Simulation summary

Task: estimate the DD-PBE0 on HSE06 geometries result for the Ge–Zn complex (Ge(Ga)–Zn(Ga)) in β-gallium oxide (charge +1, spin 1/2, on the Ga site with 4 O at a mean 1.84 Å and the Ga site with 4 O at a mean 1.84 Å, about C1 symmetry, nucleus: Ga with 6 O at 1.93 to 2.07 Å, 2.03 Å from the atom with the most spin) (remark: the isotropic part lacks core polarization).
Answer: Fermi contact term for ⁶⁹Ga -48.4 MHz and anisotropic part (A∥ − a_iso)/2 of the ⁶⁹Ga hyperfine interaction -0.15 MHz

Q: What does PBEsol on HSE06 geometries give for the Sc–N complex (Sc(Ga)–N(i)) in hexagonal gallium nitride (charge +2, spin 1/2, about Cs symmetry, nucleus: Ga with 4 N at 1.92 to 1.97 Å, 4.68 Å from the atom with the most spin, mean of 2 alike) (remark: the isotropic part lacks core polarization)?
A: The Fermi contact term for ⁶⁹Ga is 6.22 MHz and the anisotropic part (A∥ − a_iso)/2 of the ⁶⁹Ga hyperfine interaction is 1.10 MHz.